Calculated properties

Crystal & Symmetry & System & Functional & Remark & Result \\
\hline
ordered MgSnSe$_{1.5}$S$_{0.5}$ & #139 & at 1 GPa & DFT-LDA & - & atomic volume 22.1 Å3/atom \\
TiMo2S4Se2 & - & sheet & DFT (PBE) & doubtful & work function Φ 5.67 eV \\